DFT results

Within GW (G0W0@r²SCAN), BeTe4Zn3 (P-43m, cubic) (start: r²SCAN) is found to have a calculated band gap of 3.04 eV.